Computed values

Q: What does r2SCAN+D3(BJ) give for a two-dimensional crystal of alpha-triniobium octabromide (2 monolayers)?
A: The WF is 4.56 eV.

Q: What does LDA give for a two-dimensional crystal of monoclinic Ag₂BrCl₃ in Pm (2 monolayers) (remark: doubtful)?
A: The WF is 6.95 eV.

Task: estimate the LDA result for a sheet of MnS2 in P-3m1 (1 layer).
Answer: WF 5.85 eV

Q: What does r2SCAN+SOC give for hexagonal Al₃IrRu₂Sc₃(101̄0) in P6̄2m (film thickness 11.7 Å)?
A: The WF is 3.47 eV.